DFT results

Q: What does r2SCAN molecular dynamics give for one impact of a neutral 35 eV Ar atom on clean (100) surface of Si0.5Ge0.5 with a p(2×2) arrangement of buckled dimers (incident along the normal, on a line that passes 0.80 Å from Ge at the top and 1.81 Å from Ge 1.5 Å below the top, slab at 0 K) (remark: not checked against measurements; not converged with the k-mesh; one trajectory, not a mean)?
A: The post-relaxation number of broken bonds between the remaining slab atoms is 10 and the number of new slab bonds among the atoms that stay, after relaxing is 16.

Q: What does r2SCAN molecular dynamics give for one impact of a neutral 50 eV Ar atom on H-passivated 2×1 Si(100) surface with each dimer atom capped by a single H (incident along the normal, on a line that passes 0.35 Å from H 1.4 Å above the top and 0.28 Å from Si at the top, slab at 0 K) (remark: not checked against measurements; not converged with the k-mesh; one trajectory, not a mean)?
A: The post-relaxation number of broken bonds between the remaining slab atoms is 6 and the number of new slab bonds among the atoms that stay, after relaxing is 7.

Task: estimate the RPBE molecular dynamics result for one impact of a neutral 35 eV Ar atom on bare TiN(100) (incident along the normal, aimed at a point 0.1 Å from the middle of the widest gap between the top atoms, on a line that passes 1.40 Å from N at the top and 1.58 Å from N at the top, slab at 0 K) (remark: not checked against measurements; one trajectory, not a mean).
Answer: number of target bonds broken and not re-formed 0.00